Computed values

Compound, Symmetry, Theory, Result
Al3P2As, P3m1, TASK, harmonic average of the effective mass of holes over crystal directions 0.359 m_0
Mg2Se4Sn, "I-42m, no. 121", HSE06 hybrid DFT, conduction-band effective mass 0.27 m_0